With DFT (r2SCAN), we obtain for an As atom occupying an O lattice site in α-beryllium monoxide (q = -1) an As displacement from the ideal lattice site of 0.01 Å.

Calculations on an As atom occupying a P lattice site in zinc blende gallium monophosphide (uncharged) with DFT (r2SCAN) yield an As displacement from the ideal lattice site of 0.00 Å.

With DFT (r2SCAN), we obtain for an As atom occupying a B lattice site in cubic boron nitride (q = +2) an As displacement from the ideal lattice site of 0.00 Å.

With DFT (r2SCAN), we obtain for an As atom occupying an O lattice site in beta-gallia (C2/m) (3-fold O site with 2 tetrahedral Ga neighbors, q = +1) an As displacement from the ideal lattice site of 0.45 Å.

With DFT (r2SCAN), we obtain for an As atom occupying a Zn lattice site in B4 zinc monoxide (q = +1) an As displacement from the ideal lattice site of 0.10 Å.

With DFT (r2SCAN), we obtain for As on O's site in monoclinic HfO2 (P21/c) (threefold O site, charge -1, As relaxed off the site) an As displacement from the ideal lattice site of 0.89 Å.